Computed values

compound	symmetry	case	theory	remark	result	experiment
TiGeSi(010) surface	Imm2	7.0 Å film	DFT-r2SCAN	-	WF 4.31 eV	-
B2NP	R3m	(11-20) surface, 5.8 Å film	revPBE	doubtful: it includes the strain energy of another functional's geometry	surface energy per unit area -0.19 J m-2	-
Si4Ge3C	P-43m	neutral interstitial C, 32-atom cell, from the pure elements	DFT-PBEsol	doubtful: it includes the strain energy of another functional's geometry	ΔEf 2.19 eV	-
NbWMo2Se8	P-6m2	neutral W-on-Mo antisite, 36-atom cell, from the pure elements	r2SCAN+rVV10	-	ΔEf 0.42 eV	-
ordered Ga0.5Al0.5N	P3m1	Al-site Mn (site 2 of 2), under +2% of biaxial strain in the (0001) plane, 25% Mn	DFT-r2SCAN	-	total spin moment ms of the cell 4 μ_B; largest on-site spin moment 3.333 μ_B	-
3R-ZrCl2	-	2D slab, 5 layers	PBE+D3(BJ)	-	cleavage energy 0.33 J m-2	-
γ-TiAl	P4/mmm	(110) surface, 12.0 Å film	DFT-PBE	-	mean distance to the closest neighbouring atom 2.796 Å; separation of the film's two opposite outermost atomic planes 9.927 Å; shortest interatomic distance 2.783 Å	-
tetragonal rutile VO2(100) surface	-	11.3 Å film	DFT-PBE	-	WF 5.72 eV	VO2 (P21/c): work function = 4.81 eV
L12 PtCu3(111) surface	-	10.8 Å film	DFT-PBE	-	WF 5.03 eV	-
Sb2AsS2	C2/m	neutral Sb-on-As antisite defect, 30-atom cell	optB88-vdW	doubtful: the average over energy may be far from the value at the Fermi level itself, and can even change the other way	DOS within ~0.4 eV of EF 0.031 states/eV per atom	-
diamond-cubic Ge	Fd-3m	(001) surface, 14.4 Å film, hydrogen-capped	SevenNet-0 (machine-learned potential)	-	surface formation energy with respect to the bulk and H2 molecules 0.371 J m-2	-
O3-LiMoO2(11-20) surface	-	4.1 Å film	DFT-PBEsol	-	WF 3.04 eV	-